{"formula": "orthorhombic palladium diselenide", "xc": "rVV10", "lowest zone-center optical phonon frequency (negative if imaginary) [1/cm]": 65.12}